Computed values

Compound & Case & Functional & Remark & Initial-state O 1s core-level binding energy shift relative to the O average in the defect-free film [eV] & Change in the atom's initial-state O 1s binding energy on introducing the defect [eV] \\
\hline
reduced-density amorphous InGaZnO$_{4}$ (ρ = 5.24 g cm⁻³) & O atom (bonded to 1 In, 1 Ga and 1 Zn; 1.92 Å from the defect) at interstitial H (charge -1; as a hydroxyl; nearest metals Ga at 2.4 Å, Zn at 2.5 Å, Zn at 2.5 Å, In at 2.6 Å and In at 3.1 Å) & DFT-r2SCAN & not checked against measurements; a learned potential made the glass; metals trap two of the electrons, and in HSE06 such forms are almost never as stable as charge +1; includes a lasting rearrangement of the glass; without the cell's charged background, about 0.2 eV higher per unit of positive charge; with the core hole its sign may differ & -0.21 & -0.34 \\